Computed values

crystal; symmetry; theory; lowest optical phonon at the zone centre (negative if imaginary) [cm⁻¹]
ClFNa₆O₈Te₂; Fm3̄m, no. 225; SevenNet-l3i5 (machine-learned potential); 54.36
GeNi₂SiYb; I4mm, no. 107; DFT-PBE; 104.6